Computed values

Calculations on RhCo2Al3 (space group P4/mmm) with LDA yield a net magnetic moment μ of 0.0 μB/atom. With N12-SX, we obtain for MnFeSe2 (space group P-4m2) (on the lattice of MnFeS2) (remark: doubtful) a net magnetic moment μ of 0.2 μB/atom. Calculations on VMo2S5Se (space group P3m1) with rVV10 yield a net magnetic moment μ of 0.1 μB/atom. Calculations on ZrTiFeAl3 (space group R3m) with PBEsol yield a net magnetic moment μ of 0.2 μB/atom.